Calculated properties

## prereaction complex for the ligand exchange CrO2Cl2(g) + AlI3(g) → CrO2ClI(g) + AlClI2(g), total electron spin 0
ωB97X-D3(BJ) results
ΔS(298 K, 1 bar) relative to separated reactants: -164.3 J/(mol K)
r_O–Al (extra reactant–reactant bond): 1.96 angstrom
MBO(O–Al) for the additional bond between reactants 1 and 2: 0.48
Σq_Hirshfeld (atoms of reactant 1): 0.20 e

## product complex for the gas-phase silylation reaction MoOCl3 + SiH2Cl2 → MoO(SiHCl2)Cl2 + HCl, in the doublet electronic state
ωB97X-D3(BJ) results
ΔS(298 K, 1 bar) relative to separated reactants: -155.7 J/(mol K)
Σq_Hirshfeld (atoms of reactant 1): -0.06 e
integrated spin density on the atoms of reactant 1: 0.98

## reactant complex of the gas-phase protolysis NbH3Cp2 + HI → NbH3CpI + CpH, total electron spin 0
ωB97X-D3(BJ) results
ΔS(298 K, 1 bar) relative to separated reactants: -134.2 J/(mol K)
Σq_Hirshfeld (atoms of reactant 1): 0.07 e

## an intermediate of the gas-phase ligand exchange Si(OCH3)4 + SiH3N(CH3)2 → Si(N(CH3)2)(OCH3)3 + SiH3OCH3, singlet, with both the old and the new bonds
ωB97X-D3(BJ) results
ΔS(298 K, 1 bar) relative to separated reactants: -222.2 J/(mol K)
Σq_Hirshfeld (atoms of reactant 1): -0.10 e

## pre-reaction complex of the gas-phase protolysis Ga(CH3)2(NH2) + NH3 → Ga(CH3)(NH2)2 + CH4, total electron spin 0
ωB97X-D3(BJ) results
ΔS(298 K, 1 bar) relative to separated reactants: -136.3 J/(mol K)
Σq_Hirshfeld (atoms of reactant 1): -0.25 e

## the product complex of the gas-phase protolysis Sc(acac)3 + HI → Sc(acac)2I + Hacac, singlet; Hacac: acetylacetone (enol), acac: acetylacetonate
ωB97X-D3(BJ) results
ΔS(298 K, 1 bar) relative to separated reactants: -148.5 J/(mol K)
Σq_Hirshfeld (atoms of reactant 1): 0.21 e

## product adduct of the vapor-phase abstraction step ReCl5 + CH3 → ReCl4 + CH3Cl, multiplicity = 4
ωB97X-D3(BJ) results
ΔS(298 K, 1 bar) relative to separated reactants: -118.2 J/(mol K)
Σq_Hirshfeld (atoms of reactant 1): -0.16 e
integrated spin density on the atoms of reactant 1: 2.99

## product complex of the gas-phase abstraction SiH(N(CH3)2)3 + F → SiH(N(CH2)(CH3))(N(CH3)2)2 + HF, in the doublet electronic state
ωB97X-D3(BJ) results
ΔS(298 K, 1 bar) relative to separated reactants: -106.7 J/(mol K)
Σq_Hirshfeld (atoms of reactant 1): 0.26 e
integrated spin density on the atoms of reactant 1: 0.94

## precursor complex for the gas-phase MoI4 + SiF2 → Mo(SiF2I)I3 insertion, 2S+1 = 3
ωB97X-D3(BJ) results
ΔS(298 K, 1 bar) relative to separated reactants: -145.5 J/(mol K)
r_Mo–F (extra reactant–reactant bond): 2.33 angstrom
MBO(Mo–F) for the additional bond between reactants 1 and 2: 0.19
Σq_Hirshfeld (atoms of reactant 1): 0.08 e
integrated spin density on the atoms of reactant 1: 1.96

## product complex of the gas-phase abstraction Ru(C6H6)(chd) + O → Ru(cyclo[CH2CHCHCHCHCH])(C6H6) + OH, triplet; chd: 1,3-cyclohexadiene
ωB97X-D3(BJ) results
ΔS(298 K, 1 bar) relative to separated reactants: -94.4 J/(mol K)
r_Ru–O (extra reactant–reactant bond): 1.97 angstrom
MBO(Ru–O) for the additional bond between reactants 1 and 2: 0.81
Σq_Hirshfeld (atoms of reactant 1): 0.45 e
integrated spin density on the atoms of reactant 1: 1.88

## pre-reaction complex of the gas-phase protolysis MoO2(CH3O)Br + CH3OH → MoO2(CH3O)2 + HBr, total electron spin 0
ωB97X-D3(BJ) results
ΔS(298 K, 1 bar) relative to separated reactants: -173.8 J/(mol K)
Σq_Hirshfeld (atoms of reactant 1): -0.19 e

## the product complex of the gas-phase abstraction TiI4 + GeH3 → TiI3 + GeH3I, doublet
ωB97X-D3(BJ) results
ΔS(298 K, 1 bar) relative to separated reactants: -124.3 J/(mol K)
Σq_Hirshfeld (atoms of reactant 1): -0.21 e
integrated spin density on the atoms of reactant 1: 0.99

## Ta(CH3)3Cl2···SiH3N(CH3)2 reactant complex on the gas-phase ligand-exchange pathway to Ta(N(CH3)2)(CH3)2Cl2 + SiH3CH3, total electron spin 0
ωB97X-D3(BJ) results
ΔS(298 K, 1 bar) relative to separated reactants: -211.1 J/(mol K)
Σq_Hirshfeld (atoms of reactant 1): -0.13 e

## the reactant complex of the gas-phase protolysis Rh(Me-amd)(CO)2 + N2H4 → Rh(NH2NH)(CO)2 + HMe-amd, singlet; HMe-amd: N,N'-dimethylacetamidine, Me-amd: N,N'-dimethylacetamidinate
ωB97X-D3(BJ) results
ΔS(298 K, 1 bar) relative to separated reactants: -176.0 J/(mol K)
Σq_Hirshfeld (atoms of reactant 1): -0.11 e

## prereaction complex for the ligand exchange MoH2(O)Cl2(g) + BH3(g) → MoH3(O)Cl(g) + BH2Cl(g), total electron spin 0
ωB97X-D3(BJ) results
ΔS(298 K, 1 bar) relative to separated reactants: -152.4 J/(mol K)
r_Mo–B (extra reactant–reactant bond): 2.16 angstrom
MBO(Mo–B) for the additional bond between reactants 1 and 2: 0.65
r_Mo–H (extra reactant–reactant bond): 2.17 angstrom
MBO(Mo–H) for the additional bond between reactants 1 and 2: 0.15
r_H–B (extra reactant–reactant bond): 1.35 angstrom

## intermediate of the proton-transfer (protolysis) reaction RhClF5 + HCl → RhCl2F4 + HF in the gas phase, quartet, whose only reacting bonds are the old Rh-F and the new H-F, off the path
ωB97X-D3(BJ) results
ΔS(298 K, 1 bar) relative to separated reactants: -125.9 J/(mol K)
r_F–Cl (extra reactant–reactant bond): 2.43 angstrom
MBO(F–Cl) for the additional bond between reactants 1 and 2: 0.15
Σq_Hirshfeld (atoms of reactant 1): -0.22 e
integrated spin density on the atoms of reactant 1: 2.11

## prereaction complex for the ligand exchange InF3(g) + SiH2Cl2(g) → InHF2(g) + SiHCl2F(g), total electron spin 0
ωB97X-D3(BJ) results
ΔS(298 K, 1 bar) relative to separated reactants: -147.4 J/(mol K)
r_In–Cl (extra reactant–reactant bond): 2.56 angstrom
MBO(In–Cl) for the additional bond between reactants 1 and 2: 0.38
Σq_Hirshfeld (atoms of reactant 1): -0.17 e

## reactant complex of the gas-phase ligand exchange Sb(N(CH3)2)3 + BH3 → SbH(N(CH3)2)2 + BH2N(CH3)2, total electron spin 0
ωB97X-D3(BJ) results
ΔS(298 K, 1 bar) relative to separated reactants: -169.3 J/(mol K)
Σq_Hirshfeld (atoms of reactant 1): 0.39 e

## reactant complex of the gas-phase oxidative addition Rh(hfac)(CO) + CH3CH2I → Rh(C2H5)(hfac)I(CO), singlet; hfac: hexafluoroacetylacetonate
ωB97X-D3(BJ) results
ΔS(298 K, 1 bar) relative to separated reactants: -168.1 J/(mol K)
Σq_Hirshfeld (atoms of reactant 1): -0.25 e

## reactant complex of the gas-phase abstraction Ru(C6H6)(chd) + F → Ru(cyclo[CH2CHCHCHCHCH])(C6H6) + HF, doublet; chd: 1,3-cyclohexadiene
ωB97X-D3(BJ) results
ΔS(298 K, 1 bar) relative to separated reactants: -101.7 J/(mol K)
r_Ru–F (extra reactant–reactant bond): 1.94 angstrom
MBO(Ru–F) for the additional bond between reactants 1 and 2: 0.61
Σq_Hirshfeld (atoms of reactant 1): 0.39 e
integrated spin density on the atoms of reactant 1: 0.94

## reactant complex of the gas-phase oxidative addition Ru(Me-amd)2(CO) + SiH2Cl2 → Ru(Me-amd)2(SiH2Cl)Cl(CO), singlet; Me-amd: N,N'-dimethylacetamidinate
ωB97X-D3(BJ) results
ΔS(298 K, 1 bar) relative to separated reactants: -205.4 J/(mol K)
r_Ru–H (extra reactant–reactant bond): 1.61 angstrom
MBO(Ru–H) for the additional bond between reactants 1 and 2: 0.59
r_N–Si (extra reactant–reactant bond): 2.11 angstrom
MBO(N–Si) for the additional bond between reactants 1 and 2: 0.44
Σq_Hirshfeld (atoms of reactant 1): 0.29 e

## gas-phase RuF5 + Al(CH3)2Cl ligand-exchange product complex before dissociation into RuClF4 and Al(CH3)2F, multiplicity = 4
ωB97X-D3(BJ) results
ΔS(298 K, 1 bar) relative to separated reactants: -160.4 J/(mol K)
r_F–Al (extra reactant–reactant bond): 1.71 angstrom
MBO(F–Al) for the additional bond between reactants 1 and 2: 0.83
Σq_Hirshfeld (atoms of reactant 1): -0.55 e
integrated spin density on the atoms of reactant 1: 1.95

## reactant-side complex along the gas-phase abstraction path from NbI5 + SiCl3 to NbI4 + SiCl3I, in the doublet electronic state
ωB97X-D3(BJ) results
ΔS(298 K, 1 bar) relative to separated reactants: -155.6 J/(mol K)
Σq_Hirshfeld (atoms of reactant 1): 0.12 e
integrated spin density on the atoms of reactant 1: 0.13

## gas-phase RhHCl2 + BH3 ligand-exchange product complex before dissociation into RhH2Cl and BH2Cl, 2S+1 = 3
ωB97X-D3(BJ) results
ΔS(298 K, 1 bar) relative to separated reactants: -145.9 J/(mol K)
r_Rh–B (extra reactant–reactant bond): 2.12 angstrom
MBO(Rh–B) for the additional bond between reactants 1 and 2: 0.45
r_Rh–H (extra reactant–reactant bond): 1.99 angstrom
MBO(Rh–H) for the additional bond between reactants 1 and 2: 0.22
Σq_Hirshfeld (atoms of reactant 1): 0.11 e

## reactant complex of the gas-phase reaction Mo(N(CH3)2)4 + cyclo[NHSiH2NHSiH2] → Mo(cyclo[NSiH2NHSiH2])(N(CH3)2)3 + HN(CH3)2, singlet; second reactant: a molecular model of a silazane ring of two Si; surface modeled: silicon nitride
ωB97X-D3(BJ) (ωB97X-V for some structures) results
remark: a structure keeps a stray imaginary mode
ΔS(298 K, 1 bar) relative to separated reactants: -209.3 J/(mol K)

## the product complex of the gas-phase ligand exchange Ni(tmeda)Cl2 + Al(C2H5)3 → Ni(tmeda)(C2H5)Cl + Al(C2H5)2Cl, triplet; tmeda: tetramethylethylenediamine
ωB97X-D3(BJ) results
ΔS(298 K, 1 bar) relative to separated reactants: -197.7 J/(mol K)
r_Cl–Al (extra reactant–reactant bond): 2.25 angstrom
MBO(Cl–Al) for the additional bond between reactants 1 and 2: 0.70
Σq_Hirshfeld (atoms of reactant 1): 0.29 e
integrated spin density on the atoms of reactant 1: 1.76